DFT results

Q: What does HSE06 give for CsCrSe2 in R-3m?
A: The magnetic moment per atom is 0.8 μB per atom.

Q: What does PET-OMat-S (machine-learned potential) give for InGa5AsSb5 in P3m1, No. 156 (+2.4% uniaxial strain along [0001])?
A: The energy difference ΔE with respect to the unstrained lattice is 4.524 meV/atom and the longitudinal stress in uniaxial tension (+) or compression (−) is 1.962 GPa.